Simulation summary

Compound, Symmetry, Case, Functional, Remark, Result
α-AlF3(01-12) at the pentacoordinated surface site, -, "reaction Al* + 3 F* + 3 C2H6(g) → Al vacancy + Al(C2H5)3(g) + 3 HF(g) at a top Al atom (originally bonded to 5 F), 1.92 nm² supercell", HSE06-D3(BJ)//r2SCAN+rVV10, r2SCAN+rVV10 missed its lab check on which materials etch, overall energy of reaction per atom etched 11.10 eV
InGaZnO4 (amorphous), -, "O atom (bonded to 3 Ga; 2.84 Å from the defect) at an O vacancy holding one H (charge -1; as H on metal; the missing O was bonded to 2 Ga and 1 Zn; nearest metals Ga at 1.9 Å, Zn at 2.5 Å, Ga at 2.9 Å, Ga at 3.1 Å and In at 3.6 Å)", r²SCAN, "such values missed their lab check; a learned potential made the glass; metals trap two of the electrons, and in HSE06 such forms are almost never as stable as charge +1; includes a lasting rearrangement of the glass", NQCC C_Q for ¹⁷O 4.62 MHz; quadrupolar asymmetry 0.77
"polar o-phase ZrO2 (Pca2_1) doped with Ca on 3.12% of cation sites, with 1.56% of the O sites vacant for charge compensation and a further 3.12% vacant uncompensated", -, "relaxed lattice parameters and positions (zero stress), one Zr31CaO61 SQS, no configurational averaging", r2SCAN+rVV10, -, average transverse effective charge Z*_T of Ca 2.74 e; average transverse effective charge Z*_T of Zr 5.24 e; average transverse effective charge Z*_T of O -2.71 e
fluorite-type CoSi2, -, "O_i diffusion, path: the lowest for long-range travel", GGA-PBEsol, not checked against measurements, "E_m(ΔV/V_0 = -1.5%, hydrostatic strain) 0.883 eV; E_m(ΔV/V_0 = +1.5%, hydrostatic strain) 0.887 eV; lowest migration barrier over all orientations under -2% biaxial strain in the (001) plane 1.001 eV; lowest migration barrier over all orientations under +2% biaxial strain in the (001) plane 0.930 eV; migration energy at -1% strain under uniaxial stress along [100], most favorable orientation 0.909 eV; migration energy at +1% strain under uniaxial stress along [100], most favorable orientation 0.930 eV"
otherwise clean GaAs(110), -, "reaction H* + H* → H2(g) (recombinative desorption) at two bonded surface atoms (Ga-H and As-H), 1.35 nm² cell", transition-state theory on r2SCAN+rVV10, this method missed its lab check on barriers; a higher saddle may lie on the way, log10 of the rate constant in s⁻¹ at 400 °C 3.3; log10 of the rate constant in s⁻¹ at 550 °C 5.1; log10 of the rate constant in s⁻¹ at 700 °C 6.4
*Mo(NH2)(CO)2 → *Mo(NH2)(CO) + *CO on β-Mo2N(001) (Mo/N-terminated), -, -, harmonic transition-state theory on RPBE//rev-vdW-DF2, the surface itself rearranges, base-10 logarithm of the forward reaction rate constant in s⁻¹ at 200 °C -2.0; base-10 logarithm of the forward reaction rate constant in s⁻¹ at 300 °C 0.5; base-10 logarithm of the forward reaction rate constant in s⁻¹ at 400 °C 2.2
"tetragonal P42/nmc phase of HfO2 with Gd (6.25% of cation sites) and Si (3.12% of cation sites), charge-balanced by vacancies on 1.56% of the O sublattice", -, "relaxed lattice parameters and positions (zero stress), one Hf29Gd2SiO63 SQS, no configurational averaging", r²SCAN, "not checked against measurements; the tetragonal cell is distorted, and is tetragonal only on average; 4f levels left out", theoretical E_g (counting any defect levels) 4.82 eV
"disordered RuO2 layer on Ru(0001), with 3.8 OH per nm² (a model of ruthenium's native oxide)", -, "reaction RuO4 → RuO3* + O*, surface cell area 1.57 nm²", r2SCAN+rVV10, not checked against measurements; one patch of a glass that a learned potential made, ΔE_rxn (separated reactants → adsorbed products) -1.85 eV
reaction Cu(cyclo[CCH2CH2CHCHCH2CH2CH])(hfac)* → Cu(hfac)* + cyclo[CCH2CH2CHCHCH2CH2CH]* on Al-terminated θ-CuAl2(001), -, hfac: hexafluoroacetylacetonate, harmonic transition-state theory on r2SCAN+rVV10//rev-vdW-DF2, the same calculation in rev-vdW-DF2 missed its lab check on barriers; the surface itself rearranges; the saddle has no imaginary mode on a rigid slab, base-10 logarithm of the forward reaction rate constant in s⁻¹ at 200 °C -0.1; base-10 logarithm of the forward reaction rate constant in s⁻¹ at 300 °C 2.1; base-10 logarithm of the forward reaction rate constant in s⁻¹ at 400 °C 3.7
TiN(100) (clean surface), -, "surface Ti atom (bonded to 5 N, and to F of the adsorbate; 0.1 Å above the adsorbate-free surface's top heavy atom; one of 4 alike) beside reacted SF6 (split into F2S (with no bond to the surface) and 4 × F (on Ti)), θ = 0.86 nm⁻²", RPBE ΔSCF on r2SCAN+rVV10 geometries, "its lab check passed, but had no case like this; other products may be lower", ΔBE(Ti 2p3/2) vs. the substrate peak 0.83 eV
reaction of HF with Si(GeH3)(OSiH3)3 in water to give SiF(OSiH3)3 and GeH4, -, "1 M in pure H2O, no dissociation, no explicit solvent waters", DLPNO-CCSD(T)/CBS//B3LYP-D4 plus ωB97M-V/SMD solvation, checked against only a few measurements; the continuum hydrates HF too weakly, Δ_rG(25 °C) -141.5 kJ/mol
"atomic H adsorbed on bare α-quartz SiO2(0001), closed by siloxane bridges", -, θ = 0.70 nm⁻², rev-vdW-DF2//r2SCAN+rVV10, not checked against measurements, E_ad (negative values indicate attraction to the surface) -0.06 eV; adsorption energy relative to ½ H2 2.37 eV
diamond cubic Si, Fd-3m, "B on Si's site next to interstitial C, charge 0, C2v symmetry, local vibrational mode: the highest of 4, mainly a stretch of C-B", RPBE at r2SCAN's lattice, -, "ω_harm (64-site cell, 1 k-point) 1146 cm⁻¹"
In3Rh, #136, r2SCAN-optimized geometry, HSE06 + Boltzmann transport with a constant mean free path, the same calculation in r2SCAN missed its lab check, apparent carrier conc. n_Hall at 295 K (from magnitude of avg. R_H) 2.82 ×10²² cm⁻³; Hall-effect mobility at 295 K per nm of carrier mean free path 0.524 cm2/V·s
substitutional N at the O site in a-InGaZnO with In:Ga:Zn = 1:1:2, -, "for E_F at the conduction band minimum and ½N2 and ½O2 reservoirs, at the oxygen site formerly bound to gallium at 1.86 and 1.88 Å and zinc at 1.99 Å", DD-PBE0, "a learned potential made the glass; not checked against measurements, and a related check on crystals missed; one site in one model; includes a lasting rearrangement of the glass", formation energy in charge state +1 6.53 eV
surface-bound SiHCH3 on silicon-terminated C54-TiSi2(111), -, -, rev-vdW-DF2, -, q_Bader(ads) -0.03 e; work function change upon adsorption at one adsorbate per 1.36 nm² -0.29 eV; highest adsorbate normal-mode frequency (harmonic approximation) 3035 cm⁻¹
a-InGaZnO (In:Ga:Zn = 1:3:2), -, "In atom (bonded to 5 O at 2.06 to 2.32 Å), pristine, quenched model 1", HSE06 on r2SCAN geometries, "such values missed their lab check, which had only other elements; a learned potential made the glass", quadrupole coupling constant C_Q of ¹¹⁵In 422 MHz
"Cl-doped amorphous Ga-Zn-O (one Cl_O, Ga:Zn = 1:1)", -, "for E_F at the conduction band minimum and ½Cl2 and ½O2 reservoirs, at the oxygen site formerly bound to gallium at 1.83 and 1.84 Å and zinc at 1.98 Å", HSE, "a learned potential made the glass; not checked against measurements; one site in one model; the ion has left its site, so it's more like an interstitial near a neutral vacancy", formation energy in charge state -1 2.88 eV
isolated system of one neutral sodium atom and one neutral hafnium atom, -, "lowest-lying state found, unrestricted orbitals", scalar-relativistic r2SCAN, -, excess of α over β electrons at an interatomic distance of 0.25 Å 1; excess of α over β electrons at an interatomic distance of 0.3 Å 1; excess of α over β electrons at an interatomic distance of 0.35 Å 1; excess of α over β electrons at an interatomic distance of 0.4 Å 1; excess of α over β electrons at an interatomic distance of 0.45 Å 1; excess of α over β electrons at an interatomic distance of 0.5 Å 1
a-InGaZnO (In:Ga:Zn = 2:1:2), -, metal with a share of the trapped electrons at an O vacancy (charge 0), HSE06 ΔSCF on r2SCAN geometries, not checked against measurements; a learned potential made the glass; some sites may ionize in a larger cell, "mean shift in Ga 2p core-electron binding energy (ΔCEBE) across 11 sites where the atom is gallium, measured from that element's average in the defect-free film -0.28 eV; Ga 2p XPS binding-energy shift from the element's average in the defect-free film (lowest of 11 sites occupied by Ga) -1.00 eV; maximum ΔE_B(Ga 2p) over 11 Ga-occupied sites, referenced to the mean for Ga in the defect-free film 0.14 eV; 1σ of the Ga 2p CLS (N = 11 sites with Ga as that atom) 0.31 eV; average Ga 2p binding energy shift of the 8 Ga atoms coordinated by 3 O, with respect to the Ga average in the defect-free film -0.32 eV; average Ga 2p binding energy shift of the 3 Ga atoms coordinated by 4 O, with respect to the Ga average in the defect-free film -0.18 eV"
monoclinic P21/c Hf0.5Zr0.5O2 with 9.38% cation-site Sr doping and 4.69% of O sites vacant for charge compensation, -, "relaxed lattice parameters and positions (zero stress), one Zr15Hf14Sr3O61 SQS, no configurational averaging", r²SCAN, not checked against measurements, shortest lattice parameter of the pseudocubic cell 5.176 Å; intermediate pseudo-cubic cell parameter 5.219 Å; longest pseudocubic lattice constant 5.333 Å
W, #229, substitutional Co impurity, GGA-PBEsol, -, "μ_Co of the defect atom (local, > 0 if aligned with the cell moment) 1.42 Bohr magnetons"
porous organosilicate glass (SiCOH) with two methyl groups to three Si (modelled as Si27C18O45H54), -, "reaction Si-CH3 + H2 → Si-H + CH4 of one molecule with one Si-CH3 bond, at one 1.83 Å bond picked for a low product, with the attacked Si bonded to 3 O and 1 C, and the leaving C to 3 H and 1 Si at angles of 110°, 110° and 111° to the bond, in the product", r2SCAN+rVV10, the glass is a bond-switching model, net Bader charge of the silicon atom under attack 3.13 e; Bader charge of the molecule's attacking hydrogen -0.66 e
asymmetric 48.9° grain boundary (1 -4 0)/(-10 -2 7) (Σ51) in fluorite AuAl2, -, -, GGA-PBEsol, not checked against measurements, GB energy 1 J m-2